Computed values

DFT-PBEsol run on half-Heusler PtMgSb in F4̄3m finished: energy of formation = -0.70 eV per atom
r²SCAN+rVV10 run on Be₂Pt₂IrNd in Cccm finished: spin polarisation of the current, negative for the minority spin = 0.0 %, root-mean-square Fermi velocity = 6.74 10⁵ m/s, lowest plasma frequency of any direction = 3.20 eV, resistivity times mean free path = 13.8 10⁻¹⁶ Ω m², resistivity times mean free path, along the best axis = 7.4 10⁻¹⁶ Ω m², resistivity times mean free path, along the worst axis = 26.6 10⁻¹⁶ Ω m²
DFT (r2SCAN) run on Ba₅O₆ in I4mm finished: density = 5.76 g/cm³, energy above competing phases = 16 meV/atom, cohesive energy = 5.04 eV/atom
DFT (r2SCAN) run on Th2GeAs in P4/mmm finished: resistivity at 300 K = 21.6 μΩ cm
PET-OMat, by classical dynamics at 300 K run on InMg₂Li in Pmmn, temperature: 800 finished: linear thermal expansion at 300 K in dynamics under a universal potential = 31.6 10⁻⁶/K
DFT-PBEsol run on AlPd₂Si in Fm3̄m, wavelength: 633, thickness: 10 finished: least plasma energy over polarisations = 6.62 eV, reflectance at 633 nm = 58 %, plasmonic quality −ε1/ε2 at 633 nm = 0.36, lightness L* = 79, redness a* = 0.00, yellowness b* = 5
DFT (r2SCAN) run on ScO₂H in Cmc2₁ finished: static permittivity = 11.2
hybrid DFT (HSE06) run on SnBe₂F₆ in C2 finished: calculated least direct gap = 6.05 eV